{"compound": "dissociation of SiHN(C(CH3)(NCH3))(CH3)* into Me-amd* and SiH* on Ru(10-11)", "system": "Me-amd: N,N'-dimethylacetamidinate", "method": "harmonic transition-state theory on RPBE//rev-vdW-DF2", "decadic logarithm of the forward rate coefficient in s⁻¹ at 200 °C": 9.9, "decadic logarithm of the forward rate coefficient in s⁻¹ at 300 °C": 10.5, "decadic logarithm of the forward rate coefficient in s⁻¹ at 400 °C": 10.9, "log10 of the reverse rate constant in s⁻¹ at 300 °C, per site at unit coverages": 4.7}
{"compound": "the reaction CH3C(CH2)(CH3)NH2* → CH3C(CH2)CH3* + NH2* on N/Ti-terminated TiN(100)", "method": "harmonic transition-state theory on rev-vdW-DF2", "remark": "this method missed its lab check on barriers", "decadic logarithm of the forward rate coefficient in s⁻¹ at 200 °C": 5.6, "decadic logarithm of the forward rate coefficient in s⁻¹ at 300 °C": 7.1, "decadic logarithm of the forward rate coefficient in s⁻¹ at 400 °C": 8.2, "log10 of the reverse rate constant in s⁻¹ at 300 °C, per site at unit coverages": 5.1}